ordered PdAl<sub>0.875</sub>Ga<sub>0.125</sub> (Cmmm), pair arrangement: intermediate / DFT-HSE06 / electronic DOS in a window of about ±0.4 eV centered on the Fermi energy: 0.283 states/eV per atom
ordered In<sub>0.25</sub>Ga<sub>0.5</sub>Al<sub>0.25</sub>As (C2/m), neutral vacancy on the In sublattice (V<sub>In</sub>), periodic cell with 32 atoms / DFT-PBEsol / electronic DOS in a window of about ±0.4 eV centered on the Fermi energy: 0.427 states/eV per atom
AlSY<sub>3</sub> (R-3m) / DFT-r2SCAN / electronic DOS in a window of about ±0.4 eV centered on the Fermi energy: 0.564 states/eV per atom
Pt<sub>3</sub>Ta (Pmmn) / DFT-PBEsol / electronic DOS in a window of about ±0.4 eV centered on the Fermi energy: 0.533 states/eV per atom